Computed values

crystal, symmetry, case, theory, remark, result
Sc3BiN2, P63/mmc, -, r2SCAN, -, density 6.621 g/cm³; mean distance to the nearest neighbour 2.378 Å; lattice constant a 3.329 Å; lattice constant c 19.44 Å; mean distance from the Bi site to its 12 nearest neighbours 3.220 Å
C₂₂H₁₅F₂O₆P, P1, -, rVV10, doubtful, mean electron effective mass 6.74 m_e
Au₂Ta, Cmmm, on the lattice of TaRh2, WC, -, density of states within about 0.2 eV of the Fermi level 0.854 states/eV per atom
Pb₂Ir, Fm3̄m, -, vdW-DF2, -, volume 28.2 Å³/atom
Ti₂TaHfO₈, C2/m, +1.5% biaxial strain in the (001) plane, HSE06, -, net magnetic moment 0.08 μB/atom
RuW3Ni2Co2Al8, Fmmm, -, MACE-MPA-0 (machine-learned potential), doubtful: it relaxed to a cell whose proportions differ from the given one's by over 8%, lowest optical phonon at the zone centre (negative if imaginary) -31.56 cm⁻¹
Ag2CuAl3, P4/mmm, -, optB88-vdW, -, volume 16.1 Å³/atom
Ag₇Ir, Fm3̄m, at 12 GPa, r2SCAN, -, lattice constant a 7.923 Å; density 12.65 g/cm³; mean distance to the nearest neighbour 2.801 Å; shortest distance from Ir to its first shell of neighbours 2.801 Å; longest distance from Ir to its first shell of neighbours 2.801 Å; change in volume -7.351 %
Al₆CuNi₃, P3m1, -, HSE06, doubtful: it includes the strain energy of another functional's geometry, formation energy -0.59 eV/atom
Ga₃Co₆Fe, P2₁/m, "+3% uniaxial strain along [100], other dimensions held", MACE-MPA-0 (machine-learned potential), -, "energy relative to the unstrained cell 9.511 meV/atom; uniaxial stress, positive in tension 8.236 GPa"
WNb₃S₆, R3, -, HSE06, -, computed band gap 0.00 eV
Au₄Cr, I4/m, spins up-up-down, LDA (VWN), -, net magnetic moment 0.24 μB/atom
Al₂AgCuS₂Te₂, C2, P1 order with 50% unlike pairs, r2SCAN, doubtful, hole mass (harmonic mean over directions) 0.586 m_e
GaB₂P₃, Imm2, -, RPA@r2SCAN, -, formation energy -0.37 eV/atom
C₉H₉NO₂, P1̄, -1.2% biaxial strain in the (001) plane, HSE06+D3, -, longest distance from N to its first shell of neighbours 1.024 Å; strain normal to the (001) plane 1.676 %
Ni₈Pd₄Co, C2/m, -, EAM (force field), -, volume 12.3 Å³/atom